Calculated properties

EAM (force field) gives Zr3NiAgCuAl3 (space group P-6) a mean atomic volume of 17.5 Å3/atom.

DFT (PBEsol) predicts that ScGa3Al4N8 (space group #156) (remark: without LO-TO splitting) has a highest-frequency Γ mode without LO–TO splitting of 812 cm⁻¹.

r2SCAN meta-GGA gives cubic HgTe (space group #216) (under uniaxial strain of -1% in the [110] direction) a mass per unit volume of 7.678 g/cm³, a mean NN distance of 2.845 angstrom, a shortest center-to-vertex distance in the Te coordination polyhedron of 2.845 angstrom, a first-shell Te bond distance (max.) of 2.847 angstrom and an average transverse strain of 0.351 %. Experimentally, unstrained HgTe (coloradoite, F-43m) has a density of 8.04 g/cm³.

HISS+SOC predicts that Sr3Be3SbAs2H3 (space group #146) has a harmonic mean of the directional hole effective masses of 0.569 m_e, a Voigt–Reuss–Hill shear modulus of 49.05 GPa, an E_Hill of 115.7 GPa, a highest Gamma-point phonon wavenumber of the calculated cell of 1507 cm⁻¹, a mixing enthalpy with respect to P3m1 SrBeAsH and P3m1 SrBeSbH of 8.502 meV per atom and a Poisson's ratio (Hill) of 0.179.